Computed values

crystal  symmetry  functional  result
TiPt2S2Se4  P3m1  rVV10  average DOS within approximately ±0.2 eV of the Fermi level 0.313 states/eV per atom
TaPt2S5Te  Cm  HISS  average DOS within approximately ±0.4 eV of the Fermi level 0.152 states/eV per atom